[DFT (PBE)] cubic perovskite barium metastannate: bulk modulus B = 133 GPa [expt.: bulk modulus 145.87 GPa (ceramic, 298 K, 95% dense, derived from measured E and G)]
[DFT (PBEsol)] Co2HfSi2 [I4/mmm, No. 139], biaxial ε∥ = +2.4%, (001) plane: calculated bandgap energy = 0.00 eV
[HSEsol] Hf2ZrS6, sheet, +0.75% biaxial strain in its plane: ionization potential (IP) = 6.99 eV
[DFT (r2SCAN)] In3GaN3As [Pm, No. 6]: near-Fermi-level density of states (DOS, window half-width ≈ 0.2 eV) = 0.103 states/eV per atom
[revTPSS] PbCdSeTe [R3m], +1.6% uniaxial strain along [0001], other dimensions held: strain energy = 1.486 meV atom⁻¹, tension-positive uniaxial stress = 1.117 GPa
[DFT (PBE)] VAlO3 [R32, No. 155]: magnetic moment = 0.40 μ_B/atom
[DFT (r2SCAN)] BiScAlN3 [P3m1, No. 156]: calculated bandgap energy = 0.20 eV
[PET-OMat-S (machine-learned potential)] TaRuCN [P3m1]: bulk modulus B = 243 GPa
[DFT (r2SCAN)] HfTaVN3 [P3m1, No. 156]: near-Fermi-level density of states (DOS, window half-width ≈ 0.2 eV) = 0.554 states/eV per atom
[PET-OMAD-S (machine-learned potential)] ordered YSc0.5Al0.5N2 [P2/m, No. 10]: ΔEf = -1.64 eV atom⁻¹
[DFT (LDA)] molybdenum mononitride [P63/mmc, No. 194], biaxial ε∥ = -1.6%, (10-10) plane: near-Fermi-level density of states (DOS, window half-width ≈ 0.2 eV) = 0.387 states/eV per atom
[HSE06@PBE] Mg4STe3 [P-4m2], -0.75% biaxial strain in the (001) plane: calculated bandgap energy = 2.82 eV